PBEsol predicts that Cs₂Mg₂Zn₆As₃P₃ (Fmm2) (Fmm2 ordered phase, 57% dissimilar pairs) has a formation energy per atom of -0.39 eV/atom.
PBEsol gives IrNi₆Au (P4/mmm) a formation energy per atom of 0.05 eV/atom.
LDA gives MnFe₃ (P2/m) (remark: doubtful: it includes the strain energy of another functional's geometry) a formation energy per atom of 0.06 eV/atom.
PBEsol gives Cd₆STe₅ (P3m1) a formation energy per atom of -0.39 eV/atom.
PET-MAD-S 1.6 (machine-learned potential) predicts that Sn₄C₂TeSe (P6̄m2) has a formation energy per atom of 0.66 eV/atom.
LDA predicts that YZnPb (P6₃/mmc) (remark: doubtful: it includes the strain energy of another functional's geometry) has a formation energy per atom of -0.53 eV/atom.
HSE06 gives SrAg5 (F-43m) a formation energy per atom of -0.15 eV/atom.
r²SCAN gives BaMgYTaO6 (F-43m) a formation energy per atom of -3.23 eV/atom.
In the lab, ZnP2 (tetragonal, P41212) shows a formation enthalpy of -101.7 kJ/mol (298 K). RPA@r2SCAN predicts that ZnP2 (R3m) has a formation energy per atom of 0.18 eV/atom.
revTPSS gives TaPd7 (Fm-3m) (remark: doubtful: it includes the strain energy of another functional's geometry) a formation energy per atom of -0.26 eV/atom.
PET-OMAD-S (machine-learned potential) gives Sc₅PdGe₄ (P4/mmm) a formation energy per atom of -0.74 eV/atom.
SCAN predicts that Mg₄SSe₂Te (C222) (C222-ordered) (remark: doubtful: it includes the strain energy of another functional's geometry) has a formation energy per atom of -1.37 eV/atom.